SevenNet-l3i5 (machine-learned potential) run on orthorhombic Sn2GeSiO8 (space group Cmm2, No. 35) finished: softest optical mode frequency at q = 0 (negative if unstable) = 146.0 cm-1
DFT-PBEsol run on cubic BiCoZr (space group F-43m, No. 216), +1.5% uniaxial deformation along [110] finished: softest optical mode frequency at q = 0 (negative if unstable) = 174.4 cm-1, average ε∞ = 20.25, long-wavelength refractive index n∞ averaged over polarisation directions = 4.500
PET-OMat-S (machine-learned potential) run on orthorhombic Ru3ZrHfN5 (space group Imm2, No. 44) finished: softest optical mode frequency at q = 0 (negative if unstable) = -99.73 cm-1
DFT-PBEsol run on tetragonal Fe2CaP2 (space group I4/mmm, No. 139) finished: softest optical mode frequency at q = 0 (negative if unstable) = 205.2 cm-1
PBE+D3(BJ) run on hexagonal GaInS2 (space group P6_3mc, No. 186), in the InGaSe2 lattice finished: softest optical mode frequency at q = 0 (negative if unstable) = 14.76 cm-1
DFT-PBEsol run on LaTaO4 (space group P2/c) finished: softest optical mode frequency at q = 0 (negative if unstable) = 102.8 cm-1
DFT-PBE run on HgSe (space group P3221) finished: softest optical mode frequency at q = 0 (negative if unstable) = 27.20 cm-1
PET-OMat-S (machine-learned potential) run on monoclinic Co4B3 (space group C2/c, No. 15) finished: softest optical mode frequency at q = 0 (negative if unstable) = 111.0 cm-1
MACE-MPA-0 (machine-learned potential) run on tetragonal SnTa2Sr3O9 (space group P4/mmm, No. 123) finished: softest optical mode frequency at q = 0 (negative if unstable) = 31.63 cm-1
DFT-PBE run on orthorhombic ReTi (space group Cmmm, No. 65) finished: softest optical mode frequency at q = 0 (negative if unstable) = 206.0 cm-1
GFN1-xTB (tight binding) run on PtS2 (space group P-3m1), +2% biaxial strain in the (0001) plane, other dimensions held finished: softest optical mode frequency at q = 0 (negative if unstable) = -150.4 cm-1
DFT (LDA) run on orthorhombic GeSi7 (space group Pmm2, No. 25) finished: softest optical mode frequency at q = 0 (negative if unstable) = 108.8 cm-1
MACE-MPA-0 (machine-learned potential) run on L12 Ga3Lu finished: softest optical mode frequency at q = 0 (negative if unstable) = 82.43 cm-1
DFT-PBEsol run on Ni2CuSn (space group F-43m) finished: softest optical mode frequency at q = 0 (negative if unstable) = 158.7 cm-1
MACE-MPA-0 (machine-learned potential) run on tetragonal niobium phosphide (space group I4_1md, No. 109), ε_biax = +0.5% in the (001) plane finished: softest optical mode frequency at q = 0 (negative if unstable) = 136.1 cm-1
PBE+D3(BJ) run on hexagonal TaSSe (space group P-6m2, No. 187) finished: softest optical mode frequency at q = 0 (negative if unstable) = 19.90 cm-1
PET-OMat-S (machine-learned potential) run on calcite-type sodium nitrate, pressure: 2 GPa finished: softest optical mode frequency at q = 0 (negative if unstable) = 75.69 cm-1
DFT-PBE run on BaPbTi2O6 (space group P4mm) finished: softest optical mode frequency at q = 0 (negative if unstable) = 83.86 cm-1, average ε∞ = 5.625, long-wavelength refractive index n∞ averaged over polarisation directions = 2.372, Δn (ne − no) = -0.145
DFT-PBEsol run on tetragonal Ti2SrCaO6 (space group P4mm, No. 99) finished: softest optical mode frequency at q = 0 (negative if unstable) = -46.13 cm-1, average ε∞ = 6.004, long-wavelength refractive index n∞ averaged over polarisation directions = 2.450, Δn (ne − no) = -0.084
rev-vdW-DF2 run on 1T-hafnium ditelluride finished: softest optical mode frequency at q = 0 (negative if unstable) = 95.38 cm-1
PET-OMat-S (machine-learned potential) run on TiWCN (space group P3) finished: softest optical mode frequency at q = 0 (negative if unstable) = 105.5 cm-1
PET-OMat-S (machine-learned potential) run on cubic PtScSb (space group F-43m, No. 216), in the ScNiSb lattice finished: softest optical mode frequency at q = 0 (negative if unstable) = 195.7 cm-1
PET-OMat-S+D3(BJ) (machine-learned potential) run on rhombohedral Al2AsSb (space group R3m, No. 160), strained +4.5% in shear between [1-100] and [0001] finished: softest optical mode frequency at q = 0 (negative if unstable) = 53.59 cm-1
SevenNet-0 (machine-learned potential) run on cubic gallium arsenide, +2% equibiaxial strain in (001), other strain components zero finished: softest optical mode frequency at q = 0 (negative if unstable) = 207.1 cm-1